Calculated properties

| compound | space group | system | method | remark | result |
|---|---|---|---|---|---|
| polar Pca2₁ phase of Hf₀.₅Zr₀.₅O₂ with 6.25 cat.% Al and 6.25 cat.% P | - | stress-free, one Hf₁₄Zr₁₄Al₂P₂O₆₄ SQS, monodomain, 1 = long axis, 3 = polarization direction with fluorite as the nonpolar reference | DFT (PBEsol) | not checked against measurements; uncertain, as one strain is very soft | piezoelectric constant d31 -3.5 pm/V; piezoelectric constant d32 -2.8 pm/V; piezoelectric constant d15 -2.3 pm/V; piezoelectric constant d24 10.6 pm/V |
| protolysis transition state (Ga(CH₃)₃ + CH₃C(O)OH → Ga(CH₃C(O)O)(CH₃)₂ + CH₄, gas phase) | - | reaction path with 2S+1 = 1 | ωB97X-D3(BJ) | - | magnitude of the imaginary frequency 1189 cm-1; total Hirshfeld charge on the first reactant's atoms 0.02 e |
| SiGe:Mg (F-43m, [Mg] = 1.5×10²¹ cm⁻³, 6.25% of the Si sublattice) | - | ordered alloy, neutral dopants in a periodic supercell, undoped r2SCAN lattice parameters | r2SCAN meta-GGA | not checked against measurements | change from spin-orbit coupling in the Fermi level's depth in the band (undoped host with as many holes in rigid bands) 0.057 eV |
| melt-quenched amorphous InGaZnO₄ (quench rate 3 K/ps) | - | O atom (bonded to 1 Ga and 2 Zn; to 1 Ga and 3 Zn without the defect; 2.63 Å from the defect) at an O vacancy with one H 3.4 Å away (charge -1; as H on metal; the missing O was bonded to 2 Ga and 2 Zn; the metals nearest to the vacant site are Zn at 1.3 Å, Zn at 1.6 Å, Ga at 2.3 Å, In at 2.8 Å and Ga at 3.2 Å) | r2SCAN meta-GGA | such values missed their lab check; a learned potential made the glass; it may ionize in a larger cell; metals trap two of the electrons, and in HSE06 such forms are almost never as stable as charge +1 | quadrupole coupling C_Q of ¹⁷O -3.17 MHz; field-gradient asymmetry η 0.74 |
| one F atom replacing one O atom in amorphous Ga-Zn oxide (Ga:Zn atomic ratio 1:2) | - | - | HSE06 (relaxed in HSE06) | a learned potential made the glass; not checked against measurements; some of its traps are shallow in r2SCAN, and may ionise in a larger cell | standard deviation over sites of the transition level (+1/-1) 0.27 eV |
| bare GaN(10-10) | - | ordered monolayer of the thiol C12H23F3S (R-SH → RS* + H*, R = 12,12,12-trifluorododecyl, H* on a surface anion), 2.43 molecules per nm², 2 per cell | rev-vdW-DF2 | this kind of calculation missed its lab check; such changes were mostly too negative | change in work function on coating (the step in the vacuum level, with no band bending) -0.60 eV |
| monoclinic HfO2 | P21/c | Ti on Hf's site next to interstitial N, net spin 1 μB at charge 0 and 0 μB at charge -1 | HISS | one charge is never the lowest (negative U); such values missed their lab check | emission width at 0 K (electron capture at charge 0) 0.59 eV |
| chlorinated α-Al2O3(0001), with 5.1 terminal Cl and 5.1 bridging OH per nm² | - | recoil ejection of AlCl from the surface, kick along the outward normal to the group fragment of 1 Al and 1 Cl as a whole, which has 3 Al-O bonds to the surface and whose Al lies 2.09 Å below the highest atom, 1.37 nm² cell at 0 K | PBEsol on r2SCAN geometries | not checked against measurements | frozen-atom removal energy (to take neutral fragment of 1 Al and 1 Cl far away with every atom frozen) 10.71 eV |
| splitting of chemisorbed CH₂C(O)CHC into adsorbed CH₂CCHC and an oxygen adatom on Al-terminated Ni₂Al₃(101̄1) | - | - | harmonic transition-state theory on rev-vdW-DF2 | this method missed its lab check on barriers | log10 of the forward rate constant in s⁻¹ (200 °C) 0.0; log10 of the forward rate constant in s⁻¹ (300 °C) 2.4; log10 of the forward rate constant in s⁻¹ (400 °C) 4.1; log10 of the backward rate constant in s⁻¹ (300 °C, per site at unit coverages) -3.6 |
| amorphous oxide with a metal composition of In:Ga:Zn = 2:3:1 | - | O atom (bonded to 3 In; 3.97 Å from the defect) at an O vacancy with one H 2.9 Å away (charge -1; as H on metal; the missing O was bonded to 1 In and 2 Ga; the metals nearest to the vacant site are Ga at 1.4 Å, Ga at 1.6 Å, In at 2.2 Å, Ga at 2.8 Å and Ga at 3.5 Å) | r2SCAN meta-GGA | such values missed their lab check; a learned potential made the glass; metals trap two of the electrons, and in HSE06 such forms are almost never as stable as charge +1 | quadrupole coupling C_Q of ¹⁷O 5.36 MHz; field-gradient asymmetry η 0.79 |
| Pd on one Si site 2.7 Å below the Si-terminated hexagonal MoSi₂(101̄1) surface | - | - | rev-vdW-DF2 | - | height of Pd above the clean surface's top atoms -2.59 Å; displacement of Pd from the lattice site 0.16 Å; distance from Pd to the nearest Si 2.54 Å; distance from Pd to the nearest Mo 2.63 Å; Bader charge of Pd -0.71 e; largest displacement of a host atom 0.24 Å |
| PtAl2 | Fm-3m | Ca on Pt's site, rich limits set by the pure elements or spontaneous vacancies, ignoring other compounds | r2SCAN meta-GGA | not checked against measurements | solution energy (Pt-rich, Ca from bulk Ca) 3.85 eV; solution energy (Al-rich, Ca from bulk Ca) 0.95 eV |
| reaction Ge(GeH₃)(OH)₂-GeH₃ + OH⁻ (Ge-Ge cleavage, aqueous, Ge cluster model) | - | no further explicit waters, etchant at 1 mol/L, associative path | r2SCAN-D4/SMD//B3LYP-D4 | this method missed its lab check; with so few waters the separated reactants lie too high, so the etchant seems too reactive | Gibbs energy of the reactant complex relative to the separated reactants (25 °C) -37.1 kJ/mol; Gibbs energy of the first transition state relative to the separated reactants (Ge-O forms and H transfer, 25 °C) -0.3 kJ/mol; Gibbs energy of the first intermediate relative to the separated reactants (adduct, 25 °C) -24.0 kJ/mol; Gibbs energy of the second transition state relative to the separated reactants (Ge-Ge breaks, 25 °C) -9.5 kJ/mol; Gibbs energy of the second intermediate relative to the separated reactants (with the bond broken and a new group on the center, 25 °C) -16.3 kJ/mol; Gibbs energy of the third transition state relative to the separated reactants (H transfer, 25 °C) 5.6 kJ/mol |
| β-Si₃N₄(0001) functionalized with 6.0 OH and 6.0 NH per square nanometer | - | reaction O-H* + Si2Cl6 → O-Si(SiCl3)Cl2* + HCl (first ligand exchange; SiCl3 = trichlorosilyl), cell area 1.50 nm² | r2SCAN+rVV10 | not checked against measurements; a more strongly bound state lies off this path; the gas binds more strongly elsewhere, from where a barrier would be higher | adsorption energy before reaction (negative if bound) -0.46 eV |
| 6-cation-layer free-standing (101̄0) slab of hexagonal wurtzite ZnO (P63mc) | - | 2 × 1 lateral supercell, no passivation, Ga_Zn ×1 and N_O ×1 per 34 Å² cell, dopants in the mid-slab layers | r2SCAN+rVV10 | not checked against measurements | solution energy (taking up β-Ga2O3 and NH3 and giving off wurtzite ZnO and H2O) 1.561 eV per Ga; magnitude of the change on doping in the vacuum-level step 0.44 eV |
| wurtzite BeO | P6₃mc | Li at the Be position complexed with F at the O position, minimum-energy configuration at every charge state | HSEsol | not checked against measurements | relaxation volume (charge +1, Fermi level at the valence band top) 6.2 Å³; relaxation volume (charge +1, Fermi level at the conduction band bottom) 14.1 Å³; slope of the formation energy with tensile biaxial strain in the (001) plane (charge +1, Fermi level at the valence band top) -137 meV/%; slope of the formation energy with tensile strain under uniaxial stress along [100] (charge +1, Fermi level at the valence band top, minimum over orientations) -56 meV/%; slope of the formation energy with tensile strain under uniaxial stress along [100] (charge +1, Fermi level at the valence band top, maximum over orientations) -48 meV/% |